Calculated properties

compound & symmetry & system & functional & remark & result \\
\hline
YScInN3 & P3m1, No. 156 & - & revPBE & doubtful & hole eff. mass (directional harmonic avg.) 0.555 m_e \\
AlBNSb & Cm, No. 8 & -2.25% uniaxial strain along [010] & DFT-r2SCAN & - & largest Sb–ligand distance in the first coordination shell 2.258 angstrom; strain averaged over the two transverse directions 0.706 % \\
ordered Hf0.5Zr0.5SiO4 & I-4m2, No. 119 & -0.8% uniaxial strain along [100] & DFT-PBEsol & - & hole eff. mass (directional harmonic avg.) 2.232 m_e; E_strain 0.928 meV atom⁻¹; axial stress under uniaxial loading (tensile positive) -3.099 GPa \\
Cs3BrI2 & P4/mmm, No. 123 & +1% biaxial strain in the (001) plane & DFT-HSE06 & - & theoretical minimum direct energy gap 5.059 eV \\